formula & symmetry & case & theory & remark & result \\
\hline
gaseous MnBr(CO)5 & - & name: bromopentacarbonylmanganese & ωB97M-V//ωB97X-D3(BJ) & not checked against measurements; the double hybrid and the other functionals disagree & IP_vert 8.68 eV; vertical electron affinity 0.37 eV \\
gaseous Os(OH)⁻ & - & quintet, anion of: hydroxoosmium & ωB97M-V//ωB97X-D3(BJ) & - & electronic energy of the triplet state with respect to the quintet state 0.43 eV \\
gas-phase dissociative ionization e⁻ + RuCp(allyl)(CO) → RuCp(CO)⁺ + allyl + 2 e⁻ & - & - & r²SCAN-D4//ωB97X-D3(BJ) & not checked against measurements & thermochemical threshold E$_{th}$(0 K) 10.03 eV \\
gas-phase dissociative electron attachment e⁻ + Y(MeCp)3 → Y(MeCp)2⁻ + MeCp & - & - & PBE0-D3(BJ)//ωB97X-D3(BJ) & not checked against measurements & thermochemical threshold E$_{th}$(0 K) 3.52 eV \\
lone Ir adatom on a single pseudomorphic Ir layer supported on Rh(111) & - & - & DFT (PBEsol) & the same calculation in r2SCAN+rVV10 missed its lab check on metal adatoms; the added element's arrangement is assumed & E$_{ads}$ (vs. isolated atom, negative = bound) -6.114 eV \\
a-InGaZnO$_{4}$ (low density, 5.53 g/cc) & - & O atom (bonded to 1 In, 1 Ga and 1 Zn; 3.83 Å from the defect) at interstitial H (charge -1; as a hydroxyl; nearest metals Ga at 2.6 Å, Ga at 2.7 Å, Zn at 2.8 Å, In at 2.9 Å and In at 3.0 Å) & DFT (r2SCAN) & such values missed their lab check; a learned potential made the glass; metals trap two of the electrons, and in HSE06 such forms are almost never as stable as charge +1; includes a lasting rearrangement of the glass & ¹⁷O quadrupole coupling C_Q (eQV_zz/h) 4.87 MHz; EFG asymmetry parameter η 0.32 \\
Ru(CH3NC(CH3)NCH2)(Me-amd)(CO)2 adsorbed on Ru(0001) & - & Me-amd: N,N'-dimethylacetamidinate & rev-vdW-DF2 & some starts fell apart, so it may be short-lived & longest intra-adsorbate Ru-N bond length 2.21 Å; longest intra-adsorbate C-O bond length 1.20 Å \\
amorphous indium zinc oxide with an atomic In:Zn ratio of 1:1 & - & O atom (neighbours Zn at 1.99 Å (which has 3 O), In at 2.08 Å (5 O), In at 2.11 Å (5 O), Zn at 2.42 Å (4 O); 2.39 Å from the defect) at an O vacancy (charge 0; the missing O was bonded to 1 In and 3 Zn; nearest metals Zn at 1.5 Å, Zn at 1.7 Å, Zn at 1.7 Å, Zn at 2.7 Å and In at 3.0 Å) & HSE06 on r²SCAN geometries & such values missed their lab check; a learned potential made the glass; it may ionize in a larger cell; includes a lasting rearrangement of the glass & ¹⁷O quadrupole coupling C_Q (eQV_zz/h) 3.44 MHz; EFG asymmetry parameter η 0.36 \\
HF-induced cleavage of the Si–H bond in a Si(OSiH$_{3}$)(SiH$_{3}$)$_{2}$-H cluster representing native silicon oxide in water & - & 1 M etchant, 3 more waters treated explicitly, associative channel & B3LYP-D4/C-PCM & this method missed its lab check & ΔG(lower → upper point) at T = 25 °C using the barrier-determining pair from ωB97M-V 86.1 kJ/mol \\
clean TiN(100) & - & reaction MoF6 → MoF6* (between the inhibitors) at a full inhibitor layer of butanethiol (bound by BuSH → C4H9S* + ½ H2; 5.6 per nm²), less one molecule per cell,, 1.78 nm² supercell & optB88-vdW//r²SCAN+rVV10 & not checked against measurements; the adsorbed precursor is ionized, so this holds only at about one per cell; the inhibitors move aside, over an unknown barrier; the reference layer relaxed to a lower form; the top may be a constrained point on the way into the layer & transition-state energy relative to the adsorbed state 0.16 eV \\
gamma-titanium monohydride & P4$_{2}$/mmc, #131 & structure optimized with r2SCAN & hybrid DFT (HSE06) & the lattice has imaginary phonons at 295 K in one or more functionals & Sharvin conductance per unit area through the (001) plane 0.569 ×10¹⁵ S/m²; Sharvin conductance per unit area through the (100) plane 0.269 ×10¹⁵ S/m²; Sharvin conductance per unit area through the (110) plane 0.273 ×10¹⁵ S/m²; Sharvin conductance per unit area through the (101) plane 0.402 ×10¹⁵ S/m²; Sharvin conductance per unit area through the (111) plane 0.358 ×10¹⁵ S/m² \\
B/P co-doped amorphous silica (3 B and 2 P per 14 Si, Si$_{28}$B$_{6}$P$_{4}$O$_{75}$ supercell) & - & one Xe atom, at the limiting aperture of a single model cell, centered 1.57 Å from the closest atom of the undeformed glass, with a nearest contact of 2.83 Å from diffusant Xe to network O & rev-vdW-DF2 on r²SCAN+rVV10 geometries & not checked against measurements; the glass is a bond-switching model; a lower path may be missing & gas permeation barrier, taken as the maximum insertion energy along the easiest path through the glass with respect to the free gas 2.33 eV; overall diffusion barrier along the optimal minimum-energy path (MEP) through the glass, referenced to the lowest-energy site 2.28 eV \\